## monoclinic HfO2 (space group P21/c), Ca on Hf's site next to N on O's site, charge +1, spin 1, on the O site with 3 Hf at a mean 2.08 Å, about C1 symmetry, nucleus: O with 3 Hf at 2.07 to 2.12 Å, 2.55 Å from the atom with the most spin
hybrid DFT (HSE06) results
¹⁷O Fermi contact term: -8.92 MHz
electron–nuclear dipolar coupling constant T for ¹⁷O (A∥ = A_iso + 2T): -5.15 MHz
¹⁷O quadrupole coupling constant: -1.06 MHz
asymmetry parameter of the electric-field-gradient (EFG) tensor: 0.14
Voronoi spin population of the atom: 0.058 electrons
s-projected spin magnetization within the atom's PAW sphere: 0.002 electrons